intermetallic Ta₂MoPd (P4/mmm), (110) face, 6.9 Å thin film
functional: r²SCAN
work function: 4.64 eV

Pt2SSe3, Al substituting for Pt (next to 6 Se) in a sheet, 1 in 12
functional: EV93
remark: doubtful
work function: 5.63 eV

intermetallic Co₃Zn (P4/mmm), (110) face, 5.3 Å thin film
functional: GGA-PBEsol
work function: 4.80 eV

intermetallic Ti₅In₆ (Immm), (001) face, 19.8 Å thin film
functional: r2SCAN+D3(BJ)
work function: 3.97 eV

SrAgZn2In (Imm2), (100) surface, 8.7 Å film
functional: HISS
work function: 3.40 eV

intermetallic Ta₂Nb₅, slab model of the (0001) surface, thickness ≈ 13 Å, indexed as {111} in the underlying cubic cell
functional: MS-B86bl
work function: 3.72 eV

Ba8Sr6Ir (R-3), (0001) surface, 14.1 Å film
functional: mBEEF
work function: 2.49 eV

rhodium palladium arsenide RhPd₃As₈ (R3̄), (0001) face, 10.4 Å thin film
functional: HSE
remark: doubtful: the cells may differ in a second way, such as a distortion that only some of them made, so their differences needn't come from the stated change
work function: 4.87 eV

intermetallic FePtCu₂ (P4mm), (110) face, 7.6 Å thin film
functional: HSE
work function: 4.69 eV

intermetallic Rh₃In (Pmmn), (100) face, 4.5 Å thin film
functional: HSE
work function: 4.61 eV

InS₂Te (R3̄m), (112̄0) face, 7.5 Å thin film
functional: GGA-PBEsol
remark: doubtful
work function: 4.62 eV

intermetallic V₅Ga₃ (I4̄m2), (100) face, 3.6 Å thin film
functional: HSE
work function: 4.06 eV